DFT results

compound  space group  system  functional  magnetic moment [μ_B/atom]
Sr2TiRuO6  P4/mbm, tetragonal  biaxial ε_∥ = +1%, (001) plane  GGA-PBE  0.2
TiVO4  Cmmm, orthorhombic  -1% uniaxial strain parallel to [010]  GGA-PBE  0.2